Simulation summary

monoclinic W2MoS3Se3 (space group Cm), ε_biax = -0.8% in the (001) plane by optB88-vdW => strain energy 1.039 meV per atom, mean biaxial stress (tension positive) -1.066 GPa
BiInSe3, 2D sheet, biaxial strain ε_∥ = +0.75% by GGA-PBEsol => strain energy 0.697 meV per atom, mean in-plane 2D stress (positive = tensile) 0.669 N/m
orthorhombic VTaO4 (space group Cmmm), ε_[001] = -1.2%, uniaxial by PET-OMat-S (machine-learned potential) => strain energy 1.521 meV per atom, uniaxial stress (+ tensile, − compressive) -3.680 GPa
rhombohedral cadmium chloride (CdCl2) (space group R-3m), ε_biax = -1% in the (0001) plane by PBE+D3(BJ) => strain energy 1.032 meV per atom, mean biaxial stress (tension positive) -0.664 GPa
tetragonal ordered Ge0.5Si0.5O2 (space group I-4), ε_biax = -0.75% in the (110) plane by PET-OMat-S (machine-learned potential) => strain energy 0.411 meV per atom, mean biaxial stress (tension positive) -0.565 GPa
rhombohedral barium titanate, ε_[0001] = -1.5%, uniaxial by RPBE => strain energy 1.586 meV per atom, uniaxial stress (+ tensile, − compressive) -2.475 GPa
low quartz (silica), under biaxial strain of +1% in the (0001) plane, other dimensions fixed by PET-OMAD-S+D3(BJ) (machine-learned potential) => strain energy 0.639 meV per atom, mean biaxial stress (tension positive) 0.814 GPa
rhombohedral ordered Hf0.6Zr0.4C (space group R-3m), [0001], [1-100] shear strain component = +5.4% by PET-OMat-S (machine-learned potential) => strain energy 20.75 meV per atom, τ_shear 9.859 GPa
orthorhombic Au4In3Sn (space group Pmm2), ε_[001] = -1.2%, uniaxial by GGA-PBE (remark: doubtful) => strain energy 0.610 meV per atom
orthorhombic W2MoSi6 (space group C222), under biaxial strain of +2.4% in the (100) plane, other dimensions fixed by r2SCAN meta-GGA => strain energy 26.52 meV per atom, mean biaxial stress (tension positive) 12.50 GPa
cubic tin ditelluride (SnTe2) (space group Fd-3m), ε_biax = +3% in the (001) plane by r2SCAN meta-GGA (remark: doubtful: it includes the strain energy of another functional's geometry) => strain energy -15.85 meV per atom
ScInN2 (space group R-3m), -1.2% biaxial strain in the (0001) plane by GGA-PBEsol => strain energy 5.066 meV per atom, mean biaxial stress (tension positive) -5.534 GPa
orthorhombic Ga2S2Se (space group Imm2), ε_biax = +2.4% in the (100) plane by PET-MAD-S 1.6 (machine-learned potential) => strain energy 6.330 meV per atom, mean biaxial stress (tension positive) 1.722 GPa
CuPt-ordered InAlP2 (space group R3m), +2.25% uniaxial strain along [11-20] by GGA-PBE => strain energy 3.590 meV per atom, uniaxial stress (+ tensile, − compressive) 2.164 GPa
cubic ordered Cs0.25Rb0.75H (space group Pm-3m), ε_[110] = +1.5%, uniaxial by GGA-PBEsol => strain energy 0.314 meV per atom, uniaxial stress (+ tensile, − compressive) 0.280 GPa
orthorhombic Ti3Nb2N5 (space group Immm), ε_biax = -1% in the (001) plane by PET-MAD-S 1.6 (machine-learned potential) => strain energy 3.012 meV per atom, mean biaxial stress (tension positive) -4.859 GPa